Simulation summary

Task: estimate the r2SCAN+rVV10 result for Al1 Mn8 Nb4 Sn3 (Pm-3m, #221).
Answer: largest atomic moment 3.44 μB, magnetisation 1.00 T, size of the spin polarisation at Fermi level 34 % and lead of parallel spins over the best other order 155 meV per magnetic atom

Task: estimate the DFT-r2SCAN result for KMn4GaSe2 (P4/mmm).
Answer: largest atomic moment 4.02 μB, magnetisation 0.00 T and lead of parallel spins over the best other order -283 meV per magnetic atom

Q: What does DFT-r2SCAN give for Co3 Ni4 (I4/mmm, #139)?
A: The largest atomic moment is 2.00 μB, the magnetisation is 1.33 T, the size of the spin polarisation at Fermi level is 61 % and the lead of parallel spins over the best other order is 24 meV per magnetic atom.

Task: estimate the r2SCAN+U result for Ni2 O5 Zn1 Zr1 (Cm, #8).
Answer: largest atomic moment 1.69 μB, magnetisation 0.00 T and lead of parallel spins over the best other order -49 meV per magnetic atom